DFT results

Sr$_2$FeNiO$_5$ (Fmm2, orthorhombic)
functional: PBE+U
a: 7.877 Å
unit-cell parameter b: 8.096 Å
unit cell dimension c: 15.79 Å

MnFePdNi$_5$ (Amm2, orthorhombic), (001) in-plane biaxial strain of +1.5%
functional: DFT-PBE
a: 3.666 Å
unit-cell parameter b: 7.350 Å
unit cell dimension c: 7.154 Å
crystallographic density D$_x$: 8.798 g/cm^3
average nearest-neighbor distance: 2.500 Å
shortest Ni–X distance (X in the first shell): 2.471 Å

Cs$_2$Pb$_2$Br$_3$I$_3$ (Cmmm, orthorhombic), (010) in-plane biaxial strain of +0.75%
functional: DFT-PBEsol
a: 12.30 Å
unit-cell parameter b: 12.58 Å
unit cell dimension c: 5.879 Å
crystallographic density D$_x$: 4.749 g/cm^3
average nearest-neighbor distance: 3.174 Å
shortest Br–X distance (X in the first shell): 2.962 Å

Nb$_2$W$_2$S$_7$Se (P3m1, trigonal)
functional: PBE+D3(BJ)
a: 3.235 Å
unit cell dimension c: 24.20 Å
crystallographic density D$_x$: 6.487 g/cm^3
average nearest-neighbor distance: 2.445 Å
shortest Se–X distance (X in the first shell): 2.573 Å
distance from selenium to the furthest atom in its first coordination sphere: 2.573 Å

Na5Cl4Br (R-3m)
functional: DFT-PBEsol
a: 4.013 Å
unit cell dimension c: 49.17 Å
crystallographic density D$_x$: 2.445 g/cm^3
average nearest-neighbor distance: 2.828 Å
shortest Br–X distance (X in the first shell): 2.922 Å
distance from bromine to the furthest atom in its first coordination sphere: 2.922 Å

Ba$_2$ZrTiO$_6$ (Amm2, orthorhombic)
functional: DFT-PBE
a: 8.144 Å
unit-cell parameter b: 5.917 Å
unit cell dimension c: 5.965 Å
crystallographic density D$_x$: 5.889 g/cm^3
average nearest-neighbor distance: 2.134 Å
distance from barium to the furthest atom in its first coordination sphere: 3.138 Å

stannite CZTSe, (110) in-plane biaxial strain of -0.8%
functional: DFT-PBEsol
a: 5.663 Å
unit cell dimension c: 11.24 Å
crystallographic density D$_x$: 5.778 g/cm^3
average nearest-neighbor distance: 2.414 Å
shortest Se–X distance (X in the first shell): 2.380 Å
distance from selenium to the furthest atom in its first coordination sphere: 2.587 Å
experimental value: unstrained Cu2ZnSnSe4 (stannite, I-42m): a = 5.681, c = 11.34 Å (300 K), density 5.675 g/cm³ (300 K, X-ray)

LaScAl2O6 (Imm2), +1.5% uniaxial strain along [001]
functional: DFT (r2SCAN)
a: 5.287 Å
unit-cell parameter b: 7.374 Å
unit cell dimension c: 5.305 Å
crystallographic density D$_x$: 5.360 g/cm^3
average nearest-neighbor distance: 1.964 Å
shortest Al–X distance (X in the first shell): 1.866 Å

IrPt$_4$Al$_7$ (P2/m, monoclinic), at p = 16 GPa
functional: DFT-PBE
a: 5.060 Å
unit-cell parameter b: 4.151 Å
unit cell dimension c: 9.267 Å
crystallographic density D$_x$: 10.18 g/cm^3
average nearest-neighbor distance: 2.435 Å
shortest Pt–X distance (X in the first shell): 2.407 Å

ordered Cd$_{0.25}$Zn$_{0.75}$S (Cm, monoclinic), at p = 12 GPa
functional: DFT-PBE
a: 13.97 Å
unit-cell parameter b: 3.731 Å
unit cell dimension c: 6.493 Å
crystallographic density D$_x$: 4.818 g/cm^3
average nearest-neighbor distance: 2.280 Å
average distance from the S site to its 4 nearest neighbors: 2.308 Å

cubic sodium tantalate
functional: DFT (LDA)
a: 3.925 Å
crystallographic density D$_x$: 6.920 g/cm^3
average nearest-neighbor distance: 2.125 Å
shortest Ta–X distance (X in the first shell): 1.962 Å
distance from tantalum to the furthest atom in its first coordination sphere: 1.962 Å
experimental value: a = 3.89 Å (E2_1 (perovskite type), listed as cubic, diffraction); NaTaO3 (Pnma): density 7.127 g/cm³ (single crystal)

PbTiO2S (P4/mmm), at 5 GPa
functional: DFT-PBEsol
a: 3.892 Å
unit cell dimension c: 4.801 Å
crystallographic density D$_x$: 7.286 g/cm^3
average nearest-neighbor distance: 2.198 Å
shortest S–X distance (X in the first shell): 2.401 Å
distance from sulfur to the furthest atom in its first coordination sphere: 2.401 Å

orthorhombic Ti₃MoCN (No. 44), -3% [010] uniaxial strain
functional: DFT (r2SCAN)
a: 4.196 Å
unit-cell parameter b: 4.126 Å
unit cell dimension c: 8.768 Å
crystallographic density D$_x$: 5.811 g/cm^3
average nearest-neighbor distance: 2.050 Å
shortest N–X distance (X in the first shell): 2.056 Å

HgSbSe$_2$ (R$\bar{3}$m, rhombohedral)
functional: DFT-PBE
a: 4.185 Å
unit cell dimension c: 21.01 Å
crystallographic density D$_x$: 7.506 g/cm^3
average nearest-neighbor distance: 2.953 Å

NbW$_2$MoSe$_8$ (Imm2, orthorhombic), (010) in-plane biaxial strain of +2.25%
functional: PBE+D3(BJ)
a: 3.391 Å
unit-cell parameter b: 25.02 Å
unit cell dimension c: 5.877 Å
crystallographic density D$_x$: 7.915 g/cm^3
average nearest-neighbor distance: 2.555 Å
shortest Se–X distance (X in the first shell): 2.548 Å

WMo$_2$N$_3$ (C2/m, monoclinic), -2.4% [001] uniaxial strain
functional: DFT-PBEsol
a: 14.82 Å
unit-cell parameter b: 2.846 Å
unit cell dimension c: 5.540 Å
crystallographic density D$_x$: 11.88 g/cm^3
average nearest-neighbor distance: 2.142 Å
shortest W–X distance (X in the first shell): 2.134 Å

NaLaMn$_2$O$_6$ (P4/mmm, tetragonal), moments aligned ferromagnetically
functional: DFT-PBEsol
a: 3.746 Å
unit cell dimension c: 7.594 Å
crystallographic density D$_x$: 5.732 g/cm^3
average nearest-neighbor distance: 2.018 Å

Fe$_3$RhN (Pm$\bar{3}$m, cubic)
functional: DFT (LDA)
a: 3.713 Å
crystallographic density D$_x$: 9.227 g/cm^3
average nearest-neighbor distance: 2.010 Å
shortest Rh–X distance (X in the first shell): 2.626 Å
distance from rhodium to the furthest atom in its first coordination sphere: 2.626 Å

NiPt (R-3m)
functional: DFT-PBEsol
a: 2.679 Å
unit cell dimension c: 12.55 Å
crystallographic density D$_x$: 16.20 g/cm^3
average nearest-neighbor distance: 2.602 Å

ordered MoSe$_{0.75}$Te$_{1.25}$ (P3m1, trigonal)
functional: rev-vdW-DF2
a: 3.448 Å
unit cell dimension c: 27.37 Å
crystallographic density D$_x$: 7.420 g/cm^3
average nearest-neighbor distance: 2.642 Å

CsPbFBr$_2$ (P4/mmm, tetragonal), -0.75% [110] uniaxial strain
functional: DFT (LDA)
a: 5.898 Å
unit cell dimension c: 4.638 Å
crystallographic density D$_x$: 5.340 g/cm^3
average nearest-neighbor distance: 2.858 Å
shortest Br–X distance (X in the first shell): 2.949 Å
distance from bromine to the furthest atom in its first coordination sphere: 2.949 Å

IrCo2Ni (P3m1)
functional: DFT-PBE
a: 2.617 Å
unit cell dimension c: 8.182 Å
crystallographic density D$_x$: 12.62 g/cm^3
average nearest-neighbor distance: 2.495 Å

Nd$_3$GdAl$_4$O$_{12}$ (Pm, monoclinic)
functional: PBE+U
a: 5.355 Å
unit-cell parameter b: 7.569 Å
unit cell dimension c: 5.356 Å
conventional unit cell angle β: 90.10 degrees

WMoN2 (Cc), -1% biaxial strain in the (001) plane
functional: DFT (r2SCAN)
a: 5.680 Å
unit-cell parameter b: 9.938 Å
unit cell dimension c: 5.703 Å
crystallographic density D$_x$: 12.70 g/cm^3
average nearest-neighbor distance: 2.151 Å
shortest N–X distance (X in the first shell): 2.137 Å

GdNi$_9$As$_5$ (P6$_3$/mmc, hexagonal)
functional: PBE+U
a: 6.729 Å
unit cell dimension c: 11.04 Å

ordered TaAs$_{0.5}$P$_{0.5}$ (Imm2, orthorhombic), (001) in-plane biaxial strain of +1%
functional: DFT-PBE
a: 3.413 Å
unit-cell parameter b: 3.454 Å
unit cell dimension c: 11.49 Å
crystallographic density D$_x$: 11.47 g/cm^3
average nearest-neighbor distance: 2.570 Å
shortest P–X distance (X in the first shell): 2.536 Å

Ga$_5$N$_2$As$_3$ (Imm2, orthorhombic), at p = 3 GPa
functional: DFT (r2SCAN)
a: 3.642 Å
unit-cell parameter b: 18.65 Å
unit cell dimension c: 5.018 Å
crystallographic density D$_x$: 5.859 g/cm^3
average nearest-neighbor distance: 2.127 Å

Zn5Sn (R32)
functional: DFT-PBE
a: 4.622 Å
unit cell dimension c: 18.14 Å
crystallographic density D$_x$: 6.612 g/cm^3
average nearest-neighbor distance: 2.681 Å

La2YLuO6 (P3m1), +1% uniaxial strain along [0001]
functional: DFT-PBE
a: 3.790 Å
unit cell dimension c: 12.18 Å
crystallographic density D$_x$: 6.991 g/cm^3
average nearest-neighbor distance: 2.318 Å
shortest O–X distance (X in the first shell): 2.190 Å
distance from oxygen to the furthest atom in its first coordination sphere: 3.138 Å

SnWO$_5$ (I4mm, tetragonal), at p = 1.5 GPa
functional: DFT-PBE
a: 5.333 Å
unit cell dimension c: 9.278 Å
crystallographic density D$_x$: 4.814 g/cm^3
average nearest-neighbor distance: 1.867 Å

PbFCl-type zirconium oxysulfide, -1% [110] uniaxial strain
functional: DFT-PBEsol
a: 3.556 Å
unit cell dimension c: 6.347 Å
crystallographic density D$_x$: 5.765 g/cm^3
average nearest-neighbor distance: 2.357 Å
shortest O–X distance (X in the first shell): 2.173 Å
distance from oxygen to the furthest atom in its first coordination sphere: 2.173 Å
experimental value: unstrained ZrOS (phase not stated): density 4.87 g/cm³

WMoSe$_2$Te$_2$ (P2$_1$/m, monoclinic), +0.75% [100] uniaxial strain
functional: PBE+D3(BJ)
a: 6.305 Å
unit-cell parameter b: 3.300 Å
unit cell dimension c: 13.21 Å
crystallographic density D$_x$: 8.488 g/cm^3
average nearest-neighbor distance: 2.611 Å
shortest Se–X distance (X in the first shell): 2.501 Å